First-principles data

compound	symmetry	system	functional	remark	formation energy in the +1 charge state with the Fermi level at the valence band maximum [eV]	formation energy in the 0 charge state with the Fermi level at the valence band maximum [eV]	formation energy in the -1 charge state with the Fermi level at the valence band maximum [eV]
Li7NbO6	R3	interstitial hydrogen atom, in the growth that favours it most	r²SCAN with HSE06 band edges	further charges may be stable; The perfect crystal gains by a distortion that a defect or a carrier set off in another calculation, so it is probably unstable at 0 K, and these numbers are for the undistorted form	-2.59	1.75	5.97